Computed values

Crystal & Space group & Case & Method & Remark & Result \\
\hline
AgIr$_{2}$Mg$_{3}$ & P4/mmm & - & BEEF-vdW & - & density of states within about 0.2 eV of the Fermi level 0.329 states/eV per atom \\
InZr$_{3}$Hf$_{2}$ & P4/mmm & - & DFT-LDA & - & density of states within about 0.2 eV of the Fermi level 1.288 states/eV per atom \\
ordered In$_{0.8}$Al$_{0.2}$N & Imm2 & +1.2% uniaxial strain parallel to [010] & DFT (r2SCAN) & - & lattice constant a 3.432 Å; lattice constant b 17.51 Å; lattice constant c 4.818 Å; density 6.380 g/cm³; mean distance to the nearest neighbour 2.056 Å; shortest distance from Al to its first shell of neighbours 1.899 Å \\
MgAg2SiSe4 & I-4 & - & DFT (PBEsol) & without LO-TO splitting & top optical phonon 389 cm⁻¹ \\
Hf$_{2}$CAl & R3m & - & MACE-MPA-0 (machine-learned potential) & - & bulk modulus 153 GPa \\
9R-barium ruthenate & R$\bar{3}$m & ε = +1.6% along [0001], all other strain components zero & HSE12s+SOC & doubtful & theoretical smallest direct gap 0.216 eV \\
In$_{2}$YNaCl$_{6}$ & R3 & - & hybrid DFT (HSE06) & - & bulk modulus 15 GPa \\
CaSbO$_{2}$Cl & P2$_{1}$/m & - & HSE06+BSE & - & binding energy of the lowest direct exciton 0.735 eV; energy of the lowest bright exciton 4.247 eV; refractive index at 589 nm with excitons 2.136 \\